DFT (PBEsol) run on Sn5SSe3Te (I4mm), +1% uniaxial strain along [001] finished: strain energy = 0.658 meV/atom, uniaxial tensile stress (negative in compression) = 0.782 GPa
MACE-MPA-0 (machine-learned potential) run on NaTbSe2 (R-3m, No. 166), +1.5% equibiaxial strain in (11-20) finished: strain energy = 2.705 meV/atom, ⟨σ∥⟩ (tension positive) = 1.067 GPa
r2SCAN meta-GGA run on chalcopyrite ZnSnAs2, +1.5% equibiaxial strain in (001) finished: strain energy = 3.200 meV/atom, ⟨σ∥⟩ (tension positive) = 1.363 GPa
MEAM (force field) run on B20 PtAl, uniaxially strained by -2.4% along [001] finished: strain energy = 7.916 meV/atom, uniaxial tensile stress (negative in compression) = -7.471 GPa
DFT (PBEsol) run on BaAg2SiSe2Te2 (Fmm2, No. 42), uniaxially strained by +1% along [001] finished: strain energy = 0.177 meV/atom, uniaxial tensile stress (negative in compression) = 0.226 GPa
PET-MAD-S 1.6 (machine-learned potential) run on Y4Ag3Zn (P4/mmm, No. 123), -1% equibiaxial strain in (001) finished: strain energy = 1.429 meV/atom, ⟨σ∥⟩ (tension positive) = -0.971 GPa
PET-MAD-S 1.6 (machine-learned potential) run on Nb4InGaC2 (P-6m2), -2.4% biaxial strain in the (0001) plane, other dimensions held finished: strain energy = 19.45 meV/atom, ⟨σ∥⟩ (tension positive) = -9.061 GPa
BLYP run on corundum-type In2O3, under +6.75% shear between [1-100] and [11-20] finished: strain energy = 11.11 meV/atom, stress in shear = 3.852 GPa
rev-vdW-DF2 run on Sc2H2FBr3 (P3m1, No. 156), under +4.5% shear between [11-20] and [0001] finished: strain energy = 0.704 meV/atom, stress in shear = 0.294 GPa
HSE06+D3(BJ) run on C10H4Bi2S2 (P21/c, No. 14), +2% equibiaxial strain in (001) finished: strain energy = 2.350 meV/atom, ⟨σ∥⟩ (tension positive) = 1.280 GPa
BEEF-vdW run on famatinite-type In3GaAs4, uniaxially strained by -1.5% along [001] finished: strain energy = 0.921 meV/atom, uniaxial tensile stress (negative in compression) = -0.670 GPa
r2SCAN meta-GGA run on Fe2CoGe (F-43m, No. 216), uniaxially strained by +1% along [001] (remark: doubtful: the reference from which the result counts may be unsound) finished: strain energy = -0.721 meV/atom